With DFT (r2SCAN), we obtain for YbNiAl2 in Cmcm an energy width ΔE of the hyperbolic window of 0.00 eV and a ⟨ε2^inter⟩ (800–2500 nm) of 33. With DFT (r2SCAN), we obtain for MgHfZr in No. 129 an energy width ΔE of the hyperbolic window of 0.00 eV and a ⟨ε2^inter⟩ (800–2500 nm) of 44. With DFT (r2SCAN), we obtain for Ba3Zn2Sn7 in No. 65 an energy width ΔE of the hyperbolic window of 0.00 eV and a ⟨ε2^inter⟩ (800–2500 nm) of 42. With DFT (r2SCAN), we obtain for LaMg9Pd2 in I41/amd an energy width ΔE of the hyperbolic window of 0.00 eV and a ⟨ε2^inter⟩ (800–2500 nm) of 48. Calculations on Sr6Au2Ga in Fmmm with r2SCAN+rVV10 yield an energy width ΔE of the hyperbolic window of 0.00 eV and a ⟨ε2^inter⟩ (800–2500 nm) of 27. With DFT (r2SCAN), we obtain for RuRh in P-3m1 an energy width ΔE of the hyperbolic window of 0.00 eV and a ⟨ε2^inter⟩ (800–2500 nm) of 77. With DFT (r2SCAN), we obtain for SrIn5 in P6/mmm an energy width ΔE of the hyperbolic window of 0.00 eV and a ⟨ε2^inter⟩ (800–2500 nm) of 71. Calculations on Ca4PtCu3 in No. 25 with DFT (r2SCAN) yield an energy width ΔE of the hyperbolic window of 0.00 eV and a ⟨ε2^inter⟩ (800–2500 nm) of 24. Calculations on TaNb6Zn in No. 38 with DFT (r2SCAN) yield an energy width ΔE of the hyperbolic window of 0.00 eV and a ⟨ε2^inter⟩ (800–2500 nm) of 59. Calculations on Mg2Pd4AuTe in No. 166 with DFT (r2SCAN) yield an energy width ΔE of the hyperbolic window of 0.00 eV and a ⟨ε2^inter⟩ (800–2500 nm) of 31. Calculations on CoRuRh2 in No. 123 with DFT (r2SCAN) yield an energy width ΔE of the hyperbolic window of 0.00 eV and a ⟨ε2^inter⟩ (800–2500 nm) of 94. Calculations on Sc5SiS5 in No. 12 with DFT (r2SCAN) yield an energy width ΔE of the hyperbolic window of 0.00 eV and a ⟨ε2^inter⟩ (800–2500 nm) of 3.8. Calculations on Sc3MgHf2 in P4/mmm with DFT (r2SCAN) yield an energy width ΔE of the hyperbolic window of 0.00 eV and a ⟨ε2^inter⟩ (800–2500 nm) of 42. Calculations on BaPdCu in No. 187 with DFT (r2SCAN) yield an energy width ΔE of the hyperbolic window of 0.00 eV and a ⟨ε2^inter⟩ (800–2500 nm) of 10. With DFT (r2SCAN), we obtain for La6In5Ge in Cmmm an energy width ΔE of the hyperbolic window of 0.00 eV and a ⟨ε2^inter⟩ (800–2500 nm) of 36. Calculations on CaSc3Pt4 in No. 123 with DFT (r2SCAN) yield an energy width ΔE of the hyperbolic window of 0.00 eV and a ⟨ε2^inter⟩ (800–2500 nm) of 24. With DFT (r2SCAN), we obtain for MnFe2Rh in No. 119 an energy width ΔE of the hyperbolic window of 0.00 eV and a ⟨ε2^inter⟩ (800–2500 nm) of 42. With DFT (r2SCAN), we obtain for Ti4PdAu in No. 123 an energy width ΔE of the hyperbolic window of 0.00 eV and a ⟨ε2^inter⟩ (800–2500 nm) of 39. With DFT (r2SCAN), we obtain for Ca2Cu4AlSi3 in No. 115 an energy width ΔE of the hyperbolic window of 0.00 eV and a ⟨ε2^inter⟩ (800–2500 nm) of 22. With DFT (r2SCAN), we obtain for Ti3RhSi3 in No. 63 an energy width ΔE of the hyperbolic window of 0.00 eV and a ⟨ε2^inter⟩ (800–2500 nm) of 43. With DFT (r2SCAN), we obtain for Sr2MgIn3 in No. 8 an energy width ΔE of the hyperbolic window of 0.00 eV and a ⟨ε2^inter⟩ (800–2500 nm) of 24. With DFT (r2SCAN), we obtain for CaPt2Ga5 in No. 71 an energy width ΔE of the hyperbolic window of 0.00 eV and a ⟨ε2^inter⟩ (800–2500 nm) of 34. With DFT (r2SCAN), we obtain for Ba6SrMg5 in Immm an energy width ΔE of the hyperbolic window of 0.00 eV and a ⟨ε2^inter⟩ (800–2500 nm) of 28. With DFT (r2SCAN), we obtain for Mg3Pd3Sn in No. 65 an energy width ΔE of the hyperbolic window of 0.00 eV and a ⟨ε2^inter⟩ (800–2500 nm) of 33. Calculations on Au4Bi in No. 74 with DFT (r2SCAN) yield an energy width ΔE of the hyperbolic window of 0.00 eV and a ⟨ε2^inter⟩ (800–2500 nm) of 52. With DFT (r2SCAN), we obtain for RuRh2Pt in I-4m2 an energy width ΔE of the hyperbolic window of 0.00 eV and a ⟨ε2^inter⟩ (800–2500 nm) of 95. With DFT (r2SCAN), we obtain for SrGe3 in No. 139 an energy width ΔE of the hyperbolic window of 0.22 eV and a ⟨ε2^inter⟩ (800–2500 nm) of 43. Calculations on LaTh3As4 in Cmmm with r2SCAN+rVV10 yield an energy width ΔE of the hyperbolic window of 0.00 eV and a ⟨ε2^inter⟩ (800–2500 nm) of 1.7. With DFT (r2SCAN), we obtain for LaNiPdGa in No. 160 an energy width ΔE of the hyperbolic window of 0.00 eV and a ⟨ε2^inter⟩ (800–2500 nm) of 27. With DFT (r2SCAN), we obtain for La3Cu2Ga in Cmmm an energy width ΔE of the hyperbolic window of 0.00 eV and a ⟨ε2^inter⟩ (800–2500 nm) of 37. Calculations on Sr2Au2Pb in No. 65 with DFT (r2SCAN) yield an energy width ΔE of the hyperbolic window of 0.17 eV and a ⟨ε2^inter⟩ (800–2500 nm) of 17. With DFT (r2SCAN), we obtain for La4CuN in No. 59 an energy width ΔE of the hyperbolic window of 0.00 eV and a ⟨ε2^inter⟩ (800–2500 nm) of 33.